First-principles data

At the B2GP-PLYP-D3(BJ)//ωB97X-D3(BJ) level, gaseous In(OH) (name: hydroxoindium) (remark: not checked against measurements; more diffuse functions might bind the anion more) shows an adiabatic electron affinity of 0.03 eV and a negative-ion vertical detachment energy of 0.09 eV.

According to rev-vdW-DF2, an adlayer of atomic Br on Si-terminated NbSi2(10-12) (1.53 nm² cell) (remark: the surface itself rearranges; may be far too high, as forms that rebuild the surface were set aside) has a WF at 10.4 per nm² of 5.18 eV and an average Bader charge per adsorbate at a coverage of 10.4 nm⁻² of -0.52 e.

According to PBEsol on HSE06 geometries, the model's 2 O atoms bonded to two In and one Zn in the amorphous InGaZnO4 in a stack of a-SiO2/a-InGaZnO4 stack (remark: atoms' shifts narrowly missed their lab check; one small model of the interface) has a mean initial-state O 1s binding energy shift relative to the average in the amorphous InGaZnO4 interior of -0.31 eV, a minimum initial-state O 1s core-level shift relative to the mean line inside the amorphous InGaZnO4 of -0.34 eV and a maximum O 1s binding-energy shift in the initial-state approximation, referenced to the mean in the amorphous InGaZnO4 interior of -0.29 eV.

According to r2SCAN-D4/SMD//B3LYP-D4, the aqueous cleavage of the Si-N bond of Si(OH)3-NHSiH3 (a cluster model of silicon nitride) by F⁻ (3 further explicit waters, etchant at 1 mol/L, associative path) (remark: this method missed its lab check; the change with temperature is unreliable; ωB97M-V's Si-N barriers are far below those from measured etch rates) has a lg(k/s⁻¹) per bond from Eyring theory at 80 °C and c(etchant) = 1 mol/L of 3.8.

According to r2SCAN with HSE06 band edges, Mg on Hf's site in HfSiO4 [I41/amd] (with the pure elements as reservoirs) (remark: not checked against measurements) has a midgap formation energy of 4.22 eV and a most stable charge state with the Fermi level at midgap of -2 e.

According to DD-PBE0 on HSE06 geometries, B on Si's site next to C on N's site in β-Si3N4 [P63/m] (charge -1, spin 1/2, on the N site with 3 Si at a mean 1.73 Å, about Cs symmetry, nucleus: N with 1 B at 1.62 Å and 2 Si at 1.71 to 1.72 Å, 2.65 Å from the atom with the most spin, mean of 2 alike) has an isotropic hyperfine parameter A_iso of ¹⁴N of 7.53 MHz, a ¹⁴N anisotropic hyperfine constant b (A∥ = a + 2b) of 1.15 MHz, a ¹⁴N nuclear quadrupole coupling constant of -2.52 MHz and a net unpaired spin inside the atomic Voronoi polyhedron of 0.020 electrons.

At the HSE06 on r2SCAN geometries level, an O atom (bonded to 1 In, 1 Ga and 1 Zn at 1.78 to 2.08 Å) in amorphous 1:2:1 indium-gallium-zinc oxide (defect-free, quenched sample 1) (remark: such values missed their lab check; a learned potential made the glass) shows a ¹⁷O quadrupolar coupling constant C_Q of 5.01 MHz.

At the rev-vdW-DF2//r2SCAN+rVV10 level, ZrCl4 on the (001) face of fluorinated monoclinic HfO2 with 7.6 bridging F/nm² (coverage 0.95 per nm², intact) (remark: not checked against measurements; one of several forms of this termination; the surface is metastable, as it has a lower form) shows an adsorption energy E_ads (negative = exothermic) of -2.07 eV.